{"compound": "Hg2SeTe", "space_group": "R3m", "method": "Stillinger-Weber (force field)", "elastic constant C44 [GPa]": 14.61, "polycrystalline Poisson's ratio ν (Hill average)": 0.345, "longitudinal wave speed c_L in a polycrystal [km s⁻¹]": 2.878, "polycrystalline transverse sound velocity [km s⁻¹]": 1.401, "Debye temperature Θ_D from the average sound velocity [K]": 149.4}